| compound | space group | case | theory | remark | result |
|---|---|---|---|---|---|
| glassy InGaZnO4 | - | O atom (bonded to 1 In, 1 Ga and 2 Zn; 2.34 Å from the defect) at an O vacancy (charge +2; the missing O was bonded to 3 In and 1 Ga; nearest metals Ga at 2.2 Å, In at 2.2 Å, In at 2.3 Å, In at 2.6 Å and Ga at 3.4 Å) | HSE06 on r2SCAN geometries | such values missed their lab check; a learned potential made the glass | oxygen-17 quadrupolar coupling C_Q 3.52 MHz |
| amorphous HfO2 with 6.7 OH per nm² | - | reaction [C4H10O3P]H* + Hf(NMe2)4 → [C4H10O3P]Hf(NMe2)3* + HNMe2 (Hf(NMe2)4 = tetrakis(dimethylamido)hafnium) at a full inhibitor layer of butylphosphonic acid (bound by BuPO3H2 + OH* → PC4H10O3* + H2O; 3.3 per nm²), 1.19 nm² cell | optB88-vdW//r2SCAN+rVV10 | not checked against measurements; one patch of a glass that a learned potential made | ΔE_rxn (separated reactants → adsorbed products) -1.46 eV |
| (0001) surface of rhenium carrying 1.0 F per nm² on the terrace | - | etch step *ReO3 + *F → ReO3F(g) (the Re is an adatom, and takes F from the terrace), 1.05 nm^2 surface supercell | RPBE//r2SCAN+rVV10 | not checked against measurements; the product is barely a minimum | ΔE_rxn (to adsorbed products) 0.66 eV; energy to desorb the gaseous product 0.09 eV |
| N vacancy near the Si3N4/polar-Al0.25Ga0.75N interfaces | - | N-face (000-1) Al0.25Ga0.75N/a-Si3N4 interface 2, site 2.3 Å into the Si3N4, bonded to 3 Si | hybrid DFT (HSE06) | one site in one model; one charge is only metastable; the glass itself may hold the carrier; the defect moves or rebonds away from this site; includes a wider rearrangement of the stack; a lower state of another sort isn't counted; not converged with the cell's size; this method missed its lab check | thermodynamic charge transition level ε(+3/+2) referenced to the Al0.25Ga0.75N valence band maximum 4.55 eV; distance below the Al0.25Ga0.75N CBM of the Fermi level at which charge states +3 and +2 have equal formation energy -0.83 eV; (+3/+2) charge transition level above the VBM of amorphous Si3N4 3.97 eV; separation between the amorphous Si3N4 conduction-band edge and the +3/+2 trap level, E_C − E_t 0.47 eV |
| reaction N2H4* → 2 NH2* on Ir(111) precovered with 1.2 (MeCp) per nm² | - | cell cross-section 1.61 nm^2 | rev-vdW-DF2 | this method missed its lab check on clean surfaces' barriers | activation barrier relative to the adsorbed reactant 0.29 eV; E_a of the reverse step, with the products adsorbed apart as the reference 1.39 eV |
| rocksalt MgO with 1 Mg replaced by Be in a supercell of 16 formula units | - | monoclinic Cm structure, constrained to the TiN lattice in the (001) film plane | DFT-LDA | not checked against measurements | strain energy relative to the unstrained cell 1.5 meV per formula unit; average in-plane stress σ_avg (> 0 for tension) 2.1 GPa; applied in-plane strain ε_∥ (biaxial, tensile > 0) 0.66 % |
| Pd5ZnP | P4/mmm | averaged over orientations, single crystal with fully diffuse surfaces | r2SCAN + a Boltzmann size-effect model | not checked against measurements; its bulk resistivity comes from a calculation that missed its lab check | film resistivity ρ at t = 5 nm, T = 295 K 27.4 uOhm cm; film resistivity ρ at t = 10 nm, T = 295 K 20.0 uOhm cm; film resistivity ρ at t = 20 nm, T = 295 K 16.0 uOhm cm; film resistivity ρ at t = 50 nm, T = 295 K 13.6 uOhm cm |
| amorphous Al2O3 with 7.2 OH per 100 Å² of surface | - | tetrakis(dimethylamido)zirconium adsorbed, simulation cell cross-section 1.11 nm² | r2SCAN+rVV10 | not checked against measurements; crowded by its periodic images; includes a surface proton's move; one patch of a glass that a learned potential made; the slab has a lower form | molecular ΔE_ads (negative for binding) -2.23 eV |
| dissociative ionization of gas-phase ReO2F2 by electron impact to give ReOF2⁺ + O + 2e⁻ | - | - | CCSD(T)//ωB97X-D3(BJ) | not checked against measurements; some of this molecule's thresholds have a large triples correction; a ground state's spin is unsure | 0 K thermochemical limit for the reaction 15.28 eV |
| product complex of the gas-phase protolysis Rh(acac)3 + HI → Rh(acac)2I + Hacac | - | singlet; Hacac: acetylacetone (enol), acac: acetylacetonate | r2SCAN-D4//ωB97X-D3(BJ) | not checked against measurements | enthalpy relative to the separated reactants at 298 K -52.7 kJ/mol |
| a 4-atom Sn cluster on Cu(111) | - | lowest heaped or upright form | r2SCAN+rVV10 | - | d_min(Sn-Sn) in the cluster 2.92 angstrom; minimum distance to surface Cu atoms 2.50 angstrom; net Bader charge of the cluster 0.52 e; total Hirshfeld spin moment of the cluster 0.0 Bohr magnetons; cluster adhesion energy referenced to the unrelaxed gas-phase cluster in its supported shape (positive means bound) 6.80 eV |
| atomic fluorine adsorbed on Si-terminated Mo3Si(110) | - | - | RPBE//rev-vdW-DF2 | the same calculation in rev-vdW-DF2 missed its lab check on binding energies | harmonic-oscillator adsorption free energy at 10 Pa, 200 °C -3.69 eV; harmonic-oscillator adsorption free energy at 10 Pa, 300 °C -3.48 eV; harmonic-oscillator adsorption free energy at 10 Pa, 400 °C -3.28 eV |
| HfF4 adsorbed on Si0.5Ge0.5(100)-(2×1), with one H on each dimer atom | - | coverage 0.82 per nm², intact | r2SCAN+rVV10 | one random arrangement of the alloy | shortest Hf_ads–H_surf bond distance 2.44 angstrom; largest change in Hf-F bond length on adsorption 0.024 angstrom |
| hexagonal carborundum (SiC) | P63mc | substitutional As on the C site at the (4,1) stacking fault on the (0001) plane, 4H crystal, Zhdanov numbers ordered toward the Si face, Q = +1, vs. the same defect on a hexagonal bulk site on the energetically favored side of the polar fault | PBEsol on rescaled r2SCAN geometries (VASP) | not checked against measurements; uncertain by about 0.005 eV from the potential step across the fault | E_site (cubic stacking, 0.3 Å from the fault midplane toward the anion face) 0.108 eV; segregation energy in a cubic-stacked layer 2.2 Å from the fault centre towards the cation face 0.163 eV; E_site (cubic stacking, 2.8 Å from the fault midplane toward the anion face) 0.003 eV |
| unsupported w-AlN(0001) film (P6_3mc, 6 cation layers) | - | adsorption of OH⁻ at the positive polar face and H⁺ at the opposite face, each at an areal density of 2 per 33 Å², 2×2 cell | r2SCAN+rVV10 | not checked against measurements | relative polar displacement (film center/bulk, along P_bulk) 84 %; magnitude of the in-plane cation off-centering relative to the anions at the slab center 0.000 angstrom; relative cation–anion displacement at the centre of the film (positive for cations shifted towards the positive surface) 0.494 angstrom |
| amorphous SiO2 with 4.1 OH per 100 Å² of surface | - | reaction O-H* + Hf(NMe2)4 → O-Hf(NMe2)3* + HNMe2 (Hf(NMe2)4 = tetrakis(dimethylamido)hafnium) at a full inhibitor layer of 2,2,6,6-tetramethyl-3,5-heptanedione (enol) (bound by Hthd + OH* → C11H19O2* + H2O; 1.4 per nm²), less one molecule per cell,, 1.45 nm² supercell, gas pressure 10 Pa | transition-state theory on r2SCAN+rVV10 | not checked against measurements; from a constrained structure, not a true saddle; one patch of a glass that a learned potential made; other bonds change too; the slab has a lower form; with estimated vibrations | log10 of the rate constant of the reverse reaction in s⁻¹ at 250 °C -11.3 |
| gas-phase dissociative ionization e⁻ + HfH(vinyl)3 → Hf(vinyl)3 + H⁺ + 2 e⁻ | - | - | ωB97M-V//ωB97X-D3(BJ) | not checked against measurements | 0 K thermochemical limit for the reaction 16.81 eV |
| Fe/1H-WS2 free-standing monolayer with a four-S vacancy cluster made of two adjacent empty columns (one Fe atom) | - | - | HSE06+rVV10 on r2SCAN+rVV10 geometries | the same calculation in r2SCAN+rVV10 missed its lab check | E_bind at the most favourable binding site, free-atom reference, positive when bound 3.60 eV; energy at the penetration transition state, referenced to the free atom -0.69 eV; energy of the lowest-energy site referenced to the adatom on the pristine sheet -2.97 eV; E_TS for penetration vs. adatom on the pristine sheet -0.06 eV |
| dissociative attachment process e + InCl2(OCH2CF3) → Cl⁻ + InCl(OCH2CF3) in the gas phase | - | - | PBE0-D3(BJ)//ωB97X-D3(BJ) | not checked against measurements | 0 K thermochemical limit for the reaction 0.14 eV |
| TiCl(NH2)⁺ + NH2 + 2e⁻ channel in electron ionization of gas-phase TiCl(NH2)2 | - | - | B2GP-PLYP-D3(BJ)//ωB97X-D3(BJ) | not checked against measurements | 0 K thermochemical limit for the reaction 11.18 eV |
| IrF⁺ + NH2 + 2e⁻ channel in electron ionization of gas-phase IrF(NH2) | - | - | CCSD(T)//ωB97X-D3(BJ) | not checked against measurements; a ground state's spin is unsure | 0 K thermochemical limit for the reaction 13.21 eV |
| gaseous NbCl | - | name: niobium monochloride | ωB97M-V//ωB97X-D3(BJ) | not checked against measurements | vertical ionization energy 7.27 eV; AIE 7.17 eV; vertical first electron affinity 1.00 eV |
| gaseous Si(vinyl)F | - | name: fluoro(vinyl)silicon | ωB97X-D3(BJ) | - | centre-to-ligand Si–C distance 1.869 angstrom; interatomic distance d(Si-F) 1.624 angstrom; θ(C–Si–F) 100 deg |
| O-site N dopant in amorphous InGaZnO (In/Ga/Zn = 3/1/1) | - | at an O site with original In–O bond lengths of 2.06, 2.06 and 2.17 Å | HSE06 (relaxed in HSE06) | a learned potential made the glass; not checked against measurements, and a related check on crystals missed; one site in one model | reaction energy for filling the oxygen vacancy with ½N2 (charge state 0 → -1, Fermi level at the CBM, negative if favorable) 1.25 eV |
| ZrO2 with an amorphous structure | - | one H2 molecule, static geometry at the minimum-energy site of one simulation cell, centre 2.21 Å from the closest atom of the guest-free glass, closest contact H···O = 2.28 Å | r2SCAN+rVV10 | a learned potential made the glass; bonds of the glass change; for the intact gas, which may also react with the glass | net Bader charge on the molecule -0.01 e; bond length of the molecule 0.748 angstrom; maximum displacement magnitude among the glass matrix atoms 0.34 angstrom; strain energy stored in the glass 0.08 eV |
| clean Si-Co-Si trilayer-terminated CoSi2(111) | - | surface Si atom (bonded to 3 Co and Si, and to S of the adsorbate; 0.1 Å above the adsorbate-free surface's top heavy atom; one of 2 alike) beside reacted COS (split into CO (on Co) and S (on Co and Si)), adsorbate coverage of 0.91 per nm² | r2SCAN+rVV10 | other products may be lower | minimum bond distance r_min(Si–Co) 2.26 angstrom; longest Si-Co bond distance 2.32 angstrom; bonded Si–Si distance 2.60 angstrom; length of the Si-S bond to the adsorbed species 2.34 angstrom |
| the gas-phase ion-pair formation e⁻ + SnCl(OH)2 → Sn(OH)2⁺ + Cl⁻ + e⁻ | - | - | B2GP-PLYP-D3(BJ)//ωB97X-D3(BJ) | not checked against measurements | 0 K thermochemical limit for the reaction 7.71 eV |
| Ruddlesden-Popper Sr4Ti3O10 supercell (2 f.u.) in which Ca replaces 4 of the Sr atoms | - | lowest arrangement found, stress-free, space group Aea2, the ideal Ruddlesden-Popper cell's axes a ≤ b | DFT (PBEsol) | not checked against measurements; the Ruddlesden-Popper cell can't hold tilts that may lower it; the cell is polar, so this may be a frozen ferroelectric's response; includes local shifts around the defects | point-charge polarization with formal ionic charges 13.6 μC/cm² |
| a-In–Ga–Zn–O with cation ratio In:Ga:Zn = 5:1:3 | - | In atom (bonded to 6 O at 2.11 to 2.39 Å), defect-free, melt-quenched sample 4 | r2SCAN with semicore states | such values missed their lab check, which had only other elements; a learned potential made the glass | ¹¹⁵In nuclear quadrupole coupling constant (C_Q) -98 MHz |
| dissociation of gaseous Co(CO)(NO) into Co(NO) and CO | - | - | r2SCAN-D4//ωB97X-D3(BJ) | not checked against measurements; a ground state's spin is unsure; lacks the spin-orbit correction | bond dissociation energy at 0 K 2.41 eV |
| pair of neutral Br and Cs atoms in vacuum | - | sign convention: + for a positive Cs end, state: lowest found | scalar-relativistic r2SCAN | - | dipole moment at a separation of 1.3 Å 0.77 D; dipole moment at a separation of 1.4 Å 0.85 D; dipole moment at a separation of 1.5 Å 1.32 D; dipole moment at a separation of 1.6 Å 0.82 D; dipole moment at a separation of 1.8 Å 0.95 D; dipole moment at a separation of 2 Å 2.52 D |
| the gas-phase ion-pair formation e⁻ + SiCl(NMe2)3 → SiCl(NMe2)2⁺ + NMe2⁻ + e⁻ | - | - | ωB97M-V//ωB97X-D3(BJ) | not checked against measurements | 0 K thermochemical limit for the reaction 9.50 eV |